CH3C(O)CHCCH2 adsorbed on Mo(321); rev-vdW-DF2 (remark: this method missed its lab check on binding energies); harmonic Gibbs free energy of adsorption at 10 Pa and 200 °C: -3.14 eV; harmonic Gibbs free energy of adsorption at 10 Pa and 300 °C: -2.82 eV; harmonic Gibbs free energy of adsorption at 10 Pa and 400 °C: -2.49 eV
Ti(N(CH3)2)3Cp adsorbed on Al-terminated γ-TiAl(110); r2SCAN+rVV10//rev-vdW-DF2 (remark: the same calculation in rev-vdW-DF2 missed its lab check on binding energies; the slab's lower magnetic state isn't used); harmonic Gibbs free energy of adsorption at 10 Pa and 200 °C: 0.51 eV; harmonic Gibbs free energy of adsorption at 10 Pa and 300 °C: 0.84 eV; harmonic Gibbs free energy of adsorption at 10 Pa and 400 °C: 1.16 eV